formula; space group; functional; result
Mn2PtTe6; P-31m; r2SCAN+rVV10; "magnitude of the spin contribution to the manganese magnetic moment in the presence of SOC 3.70 Bohr magnetons; spin contribution to the total magnetic moment with SOC 6.50 μB per formula unit"
FrAmSe2; R-3m; r2SCAN+rVV10; "magnitude of the spin contribution to the americium magnetic moment in the presence of SOC 5.80 Bohr magnetons; spin contribution to the total magnetic moment with SOC 5.85 μB per formula unit"
Pd5Au; C2/m; DFT-r2SCAN; "magnitude of the spin contribution to the palladium magnetic moment in the presence of SOC 0.24 Bohr magnetons; spin contribution to the total magnetic moment with SOC 1.17 μB per formula unit"
K3PuO4(OH)2·2H2O; P21/c; DFT-r2SCAN; "magnitude of the spin contribution to the plutonium magnetic moment in the presence of SOC 0.89 Bohr magnetons; spin contribution to the total magnetic moment with SOC 0.95 μB per formula unit"
K3CmBr6; P21/c; r2SCAN+rVV10; "abs(ms) on Cm (SOC) 6.58 Bohr magnetons; spin contribution to the total magnetic moment with SOC 6.84 μB per formula unit"
MgHf2ZrIr4; R-3m; DFT-r2SCAN; "magnitude of the spin contribution to the iridium magnetic moment in the presence of SOC 0.33 Bohr magnetons; spin contribution to the total magnetic moment with SOC 1.32 μB per formula unit"
Hg2RuF6; C2/m; r2SCAN+rVV10; magnitude of the spin contribution to the ruthenium magnetic moment in the presence of SOC 1.46 Bohr magnetons
Rb2KUTe4; P2/m; r2SCAN+rVV10; magnitude of the spin contribution to the uranium magnetic moment in the presence of SOC 1.55 Bohr magnetons